Calculated properties

compound  symmetry  method  result
TaW₃Mo₈  Cmmm  r2SCAN  ħω_p (intraband, unscreened) 7.22 eV; smallest principal Drude plasma energy ħω_p 7.14 eV; energy of the lowest plasmon mode 10.94 eV; αs (opaque sample) 35 %; luminous transmittance of a 10 nm thick film 15 %; width of the hyperbolic frequency range 0.00 eV
Sc₃Rh₄Ga₈  Fm-3m  r2SCAN  ħω_p (intraband, unscreened) 3.46 eV; energy of the lowest plasmon mode 15.76 eV; αs (opaque sample) 46 %; luminous transmittance of a 10 nm thick film 29 %; mean imaginary dielectric constant ε₂ due to interband transitions at wavelengths of 800 to 2500 nm 31
Hf4NiRh  I422  r2SCAN  ħω_p (intraband, unscreened) 2.67 eV; smallest principal Drude plasma energy ħω_p 2.58 eV; energy of the lowest plasmon mode 16.13 eV; Q_LSP (−ε′/ε″) at 633 nm 0.23; αs (opaque sample) 37 %; luminous transmittance of a 10 nm thick film 23 %
YAuZn  P-62m  r2SCAN  ħω_p (intraband, unscreened) 4.21 eV; smallest principal Drude plasma energy ħω_p 3.54 eV; αs (opaque sample) 38 %; luminous transmittance of a 10 nm thick film 22 %; mean imaginary dielectric constant ε₂ due to interband transitions at wavelengths of 800 to 2500 nm 34
HfPd₇P₂  I4/mmm  r2SCAN  ħω_p (intraband, unscreened) 3.89 eV; smallest principal Drude plasma energy ħω_p 2.96 eV; αs (opaque sample) 46 %; luminous transmittance of a 10 nm thick film 19 %; width of the hyperbolic frequency range 0.00 eV; mean imaginary dielectric constant ε₂ due to interband transitions at wavelengths of 800 to 2500 nm 18
Sc₄RhZn  F-43m  r2SCAN  ħω_p (intraband, unscreened) 1.22 eV; energy of the lowest plasmon mode 12.63 eV; αs (opaque sample) 42 %; luminous transmittance of a 10 nm thick film 20 %; mean imaginary dielectric constant ε₂ due to interband transitions at wavelengths of 800 to 2500 nm 39
TiAuZn  P-6m2  r2SCAN  ħω_p (intraband, unscreened) 3.59 eV; energy of the lowest plasmon mode 12.24 eV; Q_LSP (−ε′/ε″) at 633 nm 0.11; αs (opaque sample) 42 %; luminous transmittance of a 10 nm thick film 23 %; mean imaginary dielectric constant ε₂ due to interband transitions at wavelengths of 800 to 2500 nm 34
SrAl₃  Pmmn  r2SCAN  ħω_p (intraband, unscreened) 4.68 eV; smallest principal Drude plasma energy ħω_p 1.92 eV; energy of the lowest plasmon mode 12.51 eV; Q_LSP (−ε′/ε″) at 633 nm 0.09; αs (opaque sample) 36 %; luminous transmittance of a 10 nm thick film 18 %
LaAuSi₂  Cmcm  r2SCAN  ħω_p (intraband, unscreened) 3.59 eV; smallest principal Drude plasma energy ħω_p 2.69 eV; energy of the lowest plasmon mode 13.34 eV; Q_LSP (−ε′/ε″) at 633 nm 0.13; αs (opaque sample) 41 %; luminous transmittance of a 10 nm thick film 27 %
Y₄Rh₂Ga  R-3m  r2SCAN  ħω_p (intraband, unscreened) 3.53 eV; smallest principal Drude plasma energy ħω_p 3.47 eV; energy of the lowest plasmon mode 11.85 eV; Q_LSP (−ε′/ε″) at 633 nm 0.06; αs (opaque sample) 46 %; luminous transmittance of a 10 nm thick film 37 %
LaRuRhGa₂  I-4m2  r2SCAN  ħω_p (intraband, unscreened) 2.58 eV; smallest principal Drude plasma energy ħω_p 2.41 eV; energy of the lowest plasmon mode 13.85 eV; Q_LSP (−ε′/ε″) at 633 nm 0.15; αs (opaque sample) 42 %; luminous transmittance of a 10 nm thick film 25 %
In₄I₄Br  C2/m  r²SCAN+rVV10  ħω_p (intraband, unscreened) 1.79 eV; smallest principal Drude plasma energy ħω_p 1.29 eV; energy of the lowest plasmon mode 0.97 eV; width of the transparency window above the plasmon 1.00 eV; αs (opaque sample) 74 %; luminous transmittance of a 10 nm thick film 64 %
Y₈Ge₃Te₄Se  R-3m  r²SCAN+rVV10  ħω_p (intraband, unscreened) 3.30 eV; smallest principal Drude plasma energy ħω_p 3.04 eV; energy of the lowest plasmon mode 0.94 eV; width of the transparency window above the plasmon 0.00 eV; αs (opaque sample) 63 %; luminous transmittance of a 10 nm thick film 43 %
Nb3PN  Cmcm  r2SCAN  ħω_p (intraband, unscreened) 3.97 eV; smallest principal Drude plasma energy ħω_p 2.59 eV; energy of the lowest plasmon mode 21.31 eV; Q_LSP (−ε′/ε″) at 633 nm 0.19; αs (opaque sample) 36 %; luminous transmittance of a 10 nm thick film 22 %
YAu₂ZnAl₂  P-3m1  r2SCAN  ħω_p (intraband, unscreened) 5.97 eV; smallest principal Drude plasma energy ħω_p 4.95 eV; energy of the lowest plasmon mode 14.05 eV; Q_LSP (−ε′/ε″) at 633 nm 0.49; αs (opaque sample) 36 %; luminous transmittance of a 10 nm thick film 30 %
MgZnAl₄  Pmmm  r2SCAN  ħω_p (intraband, unscreened) 9.83 eV; smallest principal Drude plasma energy ħω_p 9.03 eV; energy of the lowest plasmon mode 14.59 eV; Q_LSP (−ε′/ε″) at 633 nm 1.3; αs (opaque sample) 12 %; luminous transmittance of a 10 nm thick film 9 %